Simulation summary

Calculations on the second transition state in the aqueous cleavage of the Si-Si bond of SiH(OSiH3)2-SiH3 (a cluster model of silicon's native oxide) by OH⁻ with N(CH3)4⁺ (3 further explicit waters, etchant at 1 mol/L, its parts already together, associative path; at this point: Si-Si breaks) with ωB97M-V/SMD//B3LYP-D4 yield a Wiberg bond index (WBI) for the Si-Si bond to the departing group of 0.38, a central Si atomic charge (IAO) of 1.51 e and a leaving Si atom charge (IAO) of -0.16 e.